{"formula": "Rb3LiCr2Br9", "sg": "#164", "xc": "r2SCAN+U+rVV10", "average volume of rubidium atoms by Bader partitioning [Å^3]": 28.1, "average volume of lithium atoms by Bader partitioning [Å^3]": 3.8, "average volume of chromium atoms by Bader partitioning [Å^3]": 11.0, "average volume of bromine atoms by Bader partitioning [Å^3]": 35.3}